Calculated properties

According to B3LYP-D4/C-PCM with 12 explicit outer waters, aqueous [TiF(OH)3(H2O)2]⁻ (octahedral, doublet) has a mean Ti–F bond distance of 1.904 Å, a mean Ti–O(hydroxido) bond length of 2.009 Å, a Ti–water bond distance (avg.) of 2.348 Å, a hydrogen-bond number N_HB (donor: solute, acceptor: outer waters) of 7 and a number of H-bonds accepted from outer-shell waters of 8.